With r²SCAN, we obtain for orthorhombic NdCuZn (101) in Pnma a r2SCAN E_ads(N2, molecular) of -0.78 eV. With r²SCAN+rVV10, we obtain for NaBiS2 in P41212 a volume per atom of 23 A^3/atom. Calculations on monoclinic Y4C7 in P2_1/c with r²SCAN yield a magnetization M of 0.0 μB/atom. With r²SCAN+rVV10, we obtain for orthorhombic ordered CsTe0.75Se0.25 in Pbam a shear modulus of elasticity of 10 GPa and an E-modulus of 25 GPa. Calculations on D03 Ta3W in Fm-3m with r²SCAN yield an area-weighted mean surface energy from the Wulff construction of 2.90 J m⁻², an ECS flatness of 1, an elongation of the Wulff polyhedron of 1, an ECS sphericity of 0.96 and a formation energy at a particle size of 5 nm of 0.353 eV atom⁻¹. Calculations on cristobalite-type boron arsenate with r²SCAN+rVV10 yield an energy of the next band above the CBM at the same k-point, relative to the CBM of 2.98 eV, a smallest separation ΔE_min to the next band for near-edge hole states of 0.00 eV, an effective hole mass m_h* along the direction of smallest mass of 2.52 mₑ, an effective hole mass m_h* along the direction of largest mass of 3.39 mₑ, an abs(E_v↑ − E_v↓) of 0.00 eV and a separation ΔE between the top valence band and the next lower band at the hole band edge of 0.30 eV. Calculations on half-Heusler MnCoSb in F-43m with r²SCAN yield a density of 7.84 g cm⁻³, a formation energy with respect to competing phases of 48 meV atom⁻¹, an atomisation energy per atom of 3.64 eV atom⁻¹ and a density of states at the Fermi level of 0.68 per eV per atom. With HSE, we obtain for orthorhombic Li3Mn2N2 in Pmma a calculated band gap of 0.0 eV. With r²SCAN, we obtain for orthorhombic Ta2Si3As in Pmma a density of 8.37 g cm⁻³, a formation energy with respect to competing phases of 663 meV atom⁻¹, an atomisation energy per atom of 5.30 eV atom⁻¹ and a density of states at the Fermi level of 0.38 per eV per atom. Calculations on a neutral oxygen monovacancy in orthorhombic CsVTeO6 in Ima2 (in the oxygen-rich limit) with r²SCAN yield a ΔE_f of 1.9 eV. Calculations on orthorhombic Ni6B5 in Pnma with r²SCAN yield a compression modulus of 275 GPa. With HSEsol, we obtain for triclinic Mg6Cd6Sn12P23I in P1 a calculated band gap of 0.8 eV. With r²SCAN+rVV10, we obtain for rock-salt stannous telluride in Fm-3m a density of 6.45 g cm⁻³, a formation energy with respect to competing phases of -39 meV atom⁻¹ and an atomisation energy per atom of 3.27 eV atom⁻¹. Experimentally, it has a density of 6.15 g/cm³ (solid at the melting point) and a cohesive energy of 568 kJ/mol (heats of formation). Calculations on the (103) surface of LuIr2B2 in I4/mmm with GGA-PBEsol yield an E_vac − E_F of 4.3 eV. Calculations on tetragonal CuAlSi2P4 in I-4 with DD-r²SCANH with spin-orbit coupling yield a calculated band gap of 1.7 eV. Calculations on W3Co2SiC in Fd-3m with r²SCAN yield a density of 14.09 g cm⁻³, a formation energy with respect to competing phases of -13 meV atom⁻¹, an atomisation energy per atom of 6.74 eV atom⁻¹ and a density of states at the Fermi level of 0.43 per eV per atom.